Computed values

Crystal  Space group  Method  Total magnetic moment per atom [μB per atom]
Zr2MnIr3Si4  P-4m2  r2SCAN  0.00
Sc5InGa3  P6_3/mcm  r2SCAN  0.09
TiFeRhPt  I-4m2  r2SCAN  0.76
K2ThF7  C2/c  r2SCAN  0.10
RbGdSiS4  Pnma  r²SCAN+rVV10  0.00
Ni8Ir2Ga  C2/m  r2SCAN  0.50
EuBiO2I  P2_1/m  r2SCAN  1.40
Cr2SiO6  Pnnm  r²SCAN+U  0.44
Li3Cr2US6  C2/m  r2SCAN  0.75
SrEuSi2N4  I-4  r2SCAN  0.88
Cs2Sr2NpS6  C2/m  r²SCAN+rVV10  0.00
CuGaF5  Immm  r²SCAN+U  0.00
HfTiMnIn  P4mm  r2SCAN  0.22
Tl2MnBr5  P4/mmm  r²SCAN+U+rVV10  0.50
KUNb6Cl18  R3  r²SCAN+U  0.12
NaFeCoAs2  I-4m2  r2SCAN  0.00
Nb5O9  P-1  r2SCAN  0.07
AgCuNiF6  P-1  r²SCAN+U  0.22
MnFe3  I4/mmm  r2SCAN  2.93
Na6TiBr8  R-3m  r²SCAN+U+rVV10  0.13
La2Fe5B4  C2/m  r2SCAN  0.92
Nb5Fe  Cmmm  r2SCAN  0.00
Rb4CaMn3F12  Im-3m  r²SCAN+U  0.00
MoMn2Co  Fm-3m  r2SCAN  1.30
PbYbCuSe3  Cmcm  r2SCAN  0.00
Y7IrS5  Cmc21  r2SCAN  0.02
MnAuTe4  C2/m  r²SCAN+rVV10  0.61
MgMn6O12  Cc  r²SCAN+U  0.00
Li7NpO6  R3  r²SCAN+U  0.14
V3MnRu4  Pmmm  r2SCAN  0.00
Ti3Mn2  P4/mmm  r2SCAN  0.29
GaNb4Te6Se2  Imm2  r²SCAN+rVV10  0.08